zinc-blende gallium arsenide (F-43m, no. 216), silicon–vacancy complex (Si_Ga–V_Ga), charge 0, spin 1, about C1 symmetry, nucleus: As with 3 Ga at 2.44 to 2.46 Å, 3.91 Å from the atom with the most spin
functional: DD-PBE0 on HSE06 geometries
remark: the ground state is unsure
quadrupole coupling eQVzz/h of ⁷⁵As: 55.5 MHz
net spin on the atom (in its Voronoi cell): 0.407 electrons